1. Zn3YP3 (R3m, No. 160): HSE06 hybrid DFT calculated energy gap 0.78 eV
2. CaZnTi2O6 (P42mc): r2SCAN with independent particles and HSE06's gap high-frequency dielectric constant ε∞ in the independent-particle approximation 5.21, Abbe number Vd 18.8, polarization-dependent absorption edge shift 0.14 eV, photovoltaic efficiency limit for an absorber thickness of 500 nm 0.1 %, α(589 nm) 0.00 per μm